Computed values

CdZn<sub>5</sub>S<sub>6</sub> [R3], +4.5% uniaxial strain along [11-20], other dimensions held by WC -> theoretical bandgap energy 1.7 eV
AlVNb2O8 [Cm], no spin by GGA-PBEsol -> theoretical bandgap energy 0.0 eV
Al<sub>7</sub>N<sub>5</sub>P<sub>2</sub> [I-4m2] by PET-MAD-S 1.6 (machine-learned potential) -> min. optical phonon freq. at Γ (imag. as negative) 106.7 cm⁻¹
PbHgSSe [Cm] by r²SCAN (remark: doubtful: the gap is so narrow that the bands may be inverted) -> reciprocal of the direction-averaged inverse hole effective mass 0.349 m_0
InPbSb [P6<sub>3</sub>mc], -3% biaxial strain in the (0001) plane by r²SCAN -> strain along the (0001) plane normal 2.469 %
NbCr<sub>2</sub>Se<sub>5</sub>S [Cm] by rev-vdW-DF2 -> magnetization M 0.5 Bohr magnetons per atom
C₁₂H₈AgN₅O₃ [C2], pressure: 1 GPa by DFT-LDA -> reciprocal of the direction-averaged inverse hole effective mass 3.334 m_0
Pt [R-3m] by r²SCAN -> DOS within ~0.2 eV of E<sub>F</sub> 1.713 states/eV per atom, average electron speed at the Fermi level 3.784 10⁵ m/s
Fe<sub>3</sub>Cu<sub>4</sub> [R3] by r²SCAN -> magnetization M 1.2 Bohr magnetons per atom
Mn<sub>2</sub>Ga<sub>2</sub>S<sub>5</sub> [P-3m1], no spin by r2SCAN+rVV10 -> volume per atom 17 A^3/atom
AgCd<sub>2</sub>InS<sub>4</sub> [I-42m] by PET-MAD-S 1.6+D3(BJ) (machine-learned potential) -> bulk modulus K 60 GPa
ZrTl2Ga [I4/mmm] by OFR2 -> DOS within ~0.2 eV of E<sub>F</sub> 0.320 states/eV per atom, average electron speed at the Fermi level 7.220 10⁵ m/s
KLaO<sub>2</sub> [P6<sub>3</sub>/mmc] by HSE -> theoretical direct band gap 5.309 eV
In3PSb2 [Cm] by HSE (remark: doubtful: the cells may differ in a second way, such as a distortion that only some of them made, so their differences needn't come from the stated change) -> DOS within ~0.2 eV of E<sub>F</sub> 0.267 states/eV per atom
FePdS<sub>2</sub> [P-6m2], -3% uniaxial strain along [0001], other dimensions held by OFR2 -> DOS within ~0.2 eV of E<sub>F</sub> 0.780 states/eV per atom, average electron speed at the Fermi level 2.724 10⁵ m/s, spin polarization near E<sub>F</sub> -19.65 %, maximum site-projected spin moment 0.744 μ_B
LiNbIrAl [P-42m] by HISS (remark: doubtful) -> theoretical bandgap energy 0.3 eV